DFT results

Formula  Symmetry  Method  Remark  Enthalpy of formation [eV/atom]  experiment
Pb7S5SeTe  R3m  PBEsol  -  -0.52  -
Fe4MgTi  F-43m  SevenNet-0 (machine-learned potential)  -  -0.19  -
CdSnP2  Amm2  r²SCAN  -  -0.09  CdSnP2 (I-42d): formation enthalpy = -89.8 kJ/mol
C7H9N  Fdd2  vdW-DF-cx  doubtful: it includes the strain energy of another functional's geometry  0.00  -
AuCu3-type Al3Pu  -  r2SCAN-L  not the ground state; doubtful  -0.40  Al3Pu (phase not stated): formation enthalpy = -180.8 kJ/mol, or -0.4685 eV/atom
LiAu2Al  Fm-3m  TM  -  -0.46  -
Al2AsB2Sb3  Fmm2  PBEsol  -  0.25  -
Mg2Rh2Sn  P-3m1  PET-OMAD-S (machine-learned potential)  -  -0.44  -
Co3Ni4Pd  Cm  PET-OMat-S (machine-learned potential)  -  0.04  -
BrCl3Ta  C2/m  SevenNet-0+D3(BJ) (machine-learned potential)  -  -1.40  -
Pb2HgSSe2  I4mm  HSE06  doubtful: it includes the strain energy of another functional's geometry  -0.39  -
Br5CuLi4  R3m  MS2  doubtful: it includes the strain energy of another functional's geometry  -1.39  -
MnRhPdGa  F-43m  OFR2  -  -0.50  -
Au2CoGaSc4  R-3m  r2SCAN+rVV10  -  -0.63  -
BaBiPRu2  I4mm  HSE06  -  -0.67  -
Al4Nb3C6  R-3m  BLYP  doubtful: it includes the strain energy of another functional's geometry  -0.45  -